Calculated properties

## wurtzite GaN [P63mc], B on Ga's site next to Sc on Ga's site, charge +1, spin 1/2, about Cs symmetry, nucleus: Ga with 4 N at 1.94 to 1.95 Å, 3.49 Å from the atom with the most spin
PBEsol on HSE06 geometries results
quadrupole coupling eQVzz/h of ⁶⁹Ga: 1.63 MHz
net spin on the atom (in its Voronoi cell): -0.001 electrons